Simulation summary

InGaZnO4 (amorphous, quench rate = 3 K/ps), O atom (bonded to 3 In and 1 Zn; 2.89 Å from the defect) at interstitial H (charge -1; as H on metal; nearest metals Zn at 1.8 Å, In at 2.0 Å, In at 2.4 Å, Ga at 2.7 Å and Ga at 2.7 Å) by HSE06 on r2SCAN geometries (remark: such values missed their lab check; a learned potential made the glass; usually not the lowest form at this charge) → quadrupole coupling C_Q of ¹⁷O -2.36 MHz